Computed values

Task: estimate the WC result for SnSiGeN4 (space group P2_1/m) (remark: doubtful: it includes the strain energy of another functional's geometry).
Answer: energy of mixing from Si2GeN4 and Sn2GeN4 in the P21/m structure 36.86 meV/atom